{"formula": "monoclinic Ti₃O₃N₂", "sg": "Cm", "xc": "hybrid DFT (HSE06)", "electronic permittivity": 6.90, "refractive index": 2.63, "birefringence": 0.376, "reflectance below the gap": 0.201, "electronic polarisability [Å³ per formula unit]": 14.4}